Σ3 asymmetric tilt grain boundary with (55-1) and (117) boundary planes about the [1-10] axis in CsCl-type RuAl / r2SCAN + Landauer transport (remark: this method missed its lab check on pure metals' clean boundaries) / specific resistance 1.53 fΩ m² / mean electron reflection probability (incident from the (55-1) grain) 68.1 % / mean electron reflection probability (incident from the (117) grain) 65.8 % / Landauer conductance per area 0.4385 ×10¹⁵ S/m²
bcc W(110) / one sheet of 2H-MoS2 / bcc W(110) junction, bottom→top, matched at 6:5:6 surface cells, ≤ 1.2% strain, relative twists 19° then 19° between adjacent close-packed rows, zigzag edge direction of the sheet / LAK + Landauer transport (remark: the same calculation in r2SCAN missed its lab check on sharp joins of pure metals; an idealized interface) / specific resistance 3.61 fΩ m² / mean electron reflection probability 72.3 % / Landauer conductance per area 0.2005 ×10¹⁵ S/m²
Σ41 (910)[001] symmetric tilt grain boundary in fcc Al / LAK + Landauer transport (remark: the same calculation in r2SCAN missed its lab check) / specific resistance 0.197 fΩ m² / mean electron reflection probability 22.0 % / Landauer conductance per area 1.120 ×10¹⁵ S/m²
(11-23)[1-100] symmetric tilt GB in hcp Re / PBEsol + Landauer transport (remark: the same calculation in r2SCAN missed its lab check) / specific resistance 0.836 fΩ m² / mean electron reflection probability 52.6 % / Landauer conductance per area 0.6293 ×10¹⁵ S/m²
the CsCl-type NiAl(110) / Si-terminated fluorite NiSi2(111) junction, listed from the bottom up, matched at 12:11 surface cells, strained by up to 1.8%, each crystal's close-packed rows turned from the last one's by 6° / PBEsol + Landauer transport (remark: the same calculation in r2SCAN missed its lab check on sharp joins of pure metals; an idealized interface) / specific resistance 3.16 fΩ m² / mean electron reflection probability (incident from the lower NiAl) 78.4 % / mean electron reflection probability (incident from the upper NiSi2) 62.7 % / Landauer conductance per area 0.2234 ×10¹⁵ S/m²
hcp Ru(0001) / one sheet of graphene / fcc Rh(111) junction, bottom→top, matched at 13:16:13 surface cells, ≤ 0.8% strain, relative twists 14° then 14° between adjacent close-packed rows, zigzag edge direction of the sheet / r2SCAN + Landauer transport (remark: this method missed its lab check on sharp joins of pure metals; an idealized interface; a layer is distorted or partly rebuilt) / specific resistance 2.13 fΩ m² / mean electron reflection probability (incident from the lower Ru) 77.7 % / mean electron reflection probability (incident from the upper Rh) 82.9 % / Landauer conductance per area 0.3769 ×10¹⁵ S/m²
Σ19 (32-50) twin boundary in WC-type WC / PBEsol+SOC + Landauer transport (remark: the same calculation in r2SCAN missed its lab check on pure metals' clean boundaries) / specific resistance 10.6 fΩ m² / mean electron reflection probability 74.3 % / Landauer conductance per area 0.06992 ×10¹⁵ S/m²
Σ5 (001) twist grain boundary in bcc W / PBEsol + Landauer transport (remark: the same calculation in r2SCAN missed its lab check) / specific resistance 1.88 fΩ m² / mean electron reflection probability 64.5 % / Landauer conductance per area 0.3427 ×10¹⁵ S/m²
the asymmetric 85° grain boundary (3 2 -5)/(-2 1 -13) in D023 Al3Zr / LAK + Landauer transport (remark: the same calculation in r2SCAN missed its lab check on pure metals' clean boundaries; a form of nearly equal energy has another resistance) / specific resistance 2.96 fΩ m² / mean electron reflection probability (incident from the (3 2 -5) grain) 57.6 % / mean electron reflection probability (incident from the (-2 1 -13) grain) 48.7 % / Landauer conductance per area 0.1798 ×10¹⁵ S/m²
asymmetric 61.9° grain boundary (1 -5 5)/(-7 -1 1) (Σ17) in fcc Ag / PBEsol + Landauer transport (remark: the same calculation in r2SCAN missed its lab check) / specific resistance 0.163 fΩ m² / mean electron reflection probability (incident from the (1 -5 5) grain) 14.2 % / mean electron reflection probability (incident from the (-7 -1 1) grain) 11.0 % / Landauer conductance per area 0.7718 ×10¹⁵ S/m²
Σ13 (431)[-111] symmetric tilt grain boundary in L12 Al3Sc / r2SCAN + Landauer transport (remark: this method missed its lab check on pure metals' clean boundaries) / specific resistance 1.79 fΩ m² / mean electron reflection probability 50.4 % / Landauer conductance per area 0.2819 ×10¹⁵ S/m²
interface between bcc Mo(110) and fcc Cu(111) containing 2.6 oxygen atoms per square nanometer, bottom-up sequence, lattice matching 11:14 (surface cells), largest strain 1.7%, in-plane rotation of close-packed rows 4° per successive crystal / PBEsol + Landauer transport (remark: the same calculation in r2SCAN missed its lab check on sharp joins of pure metals; an idealized interface) / specific resistance 1.15 fΩ m² / mean electron reflection probability (incident from the lower Mo) 58.4 % / mean electron reflection probability (incident from the upper Cu) 55.4 % / Landauer conductance per area 0.4971 ×10¹⁵ S/m²
Σ21 (4-21)[11-2] symmetric tilt grain boundary in fluorite NiSi2 / r2SCAN + Landauer transport (remark: this method missed its lab check on pure metals' clean boundaries) / specific resistance 3.38 fΩ m² / mean electron reflection probability 64.7 % / Landauer conductance per area 0.1918 ×10¹⁵ S/m²
the (10-14)[1-210] symmetric tilt grain boundary in hcp Ru / r2SCAN + Landauer transport (remark: this method missed its lab check; may not be converged) / specific resistance 0.507 fΩ m² / mean electron reflection probability 47.0 % / Landauer conductance per area 0.9280 ×10¹⁵ S/m²
Σ3 [1-10] (55-1)/(117) asymmetrical tilt grain boundary in bcc molybdenum / PBEsol + Landauer transport (remark: the same calculation in r2SCAN missed its lab check) / specific resistance 0.884 fΩ m² / mean electron reflection probability (incident from the (55-1) grain) 51.1 % / mean electron reflection probability (incident from the (117) grain) 53.5 % / Landauer conductance per area 0.5918 ×10¹⁵ S/m²
Σ37 (750)[001] symmetric tilt grain boundary in bcc Nb / LAK + Landauer transport (remark: the same calculation in r2SCAN missed its lab check) / specific resistance 0.497 fΩ m² / mean electron reflection probability 48.0 % / Landauer conductance per area 0.9645 ×10¹⁵ S/m²
the Σ75 (7-51)[11-2] symmetric tilt grain boundary in fcc Ir / PBEsol + Landauer transport (remark: the same calculation in r2SCAN missed its lab check) / specific resistance 0.462 fΩ m² / mean electron reflection probability 48.5 % / Landauer conductance per area 1.052 ×10¹⁵ S/m²
(012) twin interface in MnP-type NiSi / LAK + Landauer transport (remark: the same calculation in r2SCAN missed its lab check on pure metals' clean boundaries) / specific resistance 1.66 fΩ m² / mean electron reflection probability 46.9 % / Landauer conductance per area 0.2829 ×10¹⁵ S/m²
the Σ5 (210)[001] symmetric tilt grain boundary in C11b WSi2 / LAK + Landauer transport (remark: the same calculation in r2SCAN missed its lab check on pure metals' clean boundaries; sensitive to the cell, as the crystal has few channels) / specific resistance 8.34 fΩ m² / mean electron reflection probability 51.8 % / Landauer conductance per area 0.06211 ×10¹⁵ S/m²
Σ89 (850)[001] symmetric tilt grain boundary in fcc Cu / PBEsol + Landauer transport (remark: the same calculation in r2SCAN missed its lab check) / specific resistance 0.126 fΩ m² / mean electron reflection probability 12.8 % / Landauer conductance per area 1.016 ×10¹⁵ S/m²
Ta-terminated rock-salt TaN(111) / C54 TiSi2(001) junction, stack reads bottom to top, 7-to-3 surface-cell matching with strain ≤ 0.3%, crystal-to-crystal rotation of close-packed rows 18°, lattice constants a < b < c / r2SCAN + Landauer transport (remark: this method missed its lab check on sharp joins of pure metals; an idealized interface) / specific resistance 2.43 fΩ m² / mean electron reflection probability (incident from the lower TaN) 83.7 % / mean electron reflection probability (incident from the upper TiSi2) 49.4 % / Landauer conductance per area 0.2740 ×10¹⁵ S/m²
hcp Ru(0001) / Ti-terminated Mn5Si3-type Ti5Si3(10-10) junction, bottom-up sequence, lattice matching 17:3 (surface cells), largest strain 2.5%, in-plane rotation of close-packed rows 13° per successive crystal / PBEsol + Landauer transport (remark: the same calculation in r2SCAN missed its lab check on sharp joins of pure metals; an idealized interface) / specific resistance 2.62 fΩ m² / mean electron reflection probability (incident from the lower Ru) 86.8 % / mean electron reflection probability (incident from the upper Ti5Si3) 27.9 % / Landauer conductance per area 0.2191 ×10¹⁵ S/m²
hcp Ru(0001) / melt-quenched TiN (thickness ≈ 15 Å) / hcp Ru(0001) trilayer, most stable of 3 small samples, stacking sequence given bottom to top, close-packed rows aligned / LAK + Landauer transport (remark: the same calculation in r2SCAN missed its lab check on sharp joins of pure metals; a learned potential made the glass) / specific resistance 7.53 fΩ m² / mean electron reflection probability 92.8 % / Landauer conductance per area 0.1231 ×10¹⁵ S/m²
Mo-terminated A15 Mo3Al(001) / 7 atomic planes of Ta-terminated rock-salt TaN(111) / Mo-terminated A15 Mo3Al(001) junction, layers given from bottom to top, coincidence supercell of 5:15:5 surface cells, strain ≤ 2.1%, close-packed directions rotated by 13° then 13° from one crystal to the next / LAK + Landauer transport (remark: the same calculation in r2SCAN missed its lab check on sharp joins of pure metals; an idealized interface; a lower structure may exist) / specific resistance 4.00 fΩ m² / mean electron reflection probability 70.5 % / Landauer conductance per area 0.1761 ×10¹⁵ S/m²